Simulation summary

At the HSE06 level, tetragonal NiTiV$_{3}$Zn in I4/mmm, no. 139 shows a theoretical band gap of 0.0 eV.
At the LAK level, trigonal S$_{2}$Se$_{2}$TaW in P3m1, no. 156 ((0001)-plane biaxial strain: +2%) shows a theoretical band gap of 0.0 eV.
At the HSE03 level, TiAg in Pmma (+2.4% biaxial strain in the (010) plane) shows a theoretical band gap of 0.0 eV.
According to HSE06, rhombohedral Al$_{2}$As$_{3}$In$_{5}$P$_{4}$ in R3m, no. 160 (biaxially strained by +2.4% in the (0001) plane, cell otherwise fixed) has a theoretical band gap of 1.1 eV.